compound & space group & method & mean atomic volume [Å3/atom] \\
\hline
Ni3PdSn3 & Cm & GGA-PBEsol & 16.3 \\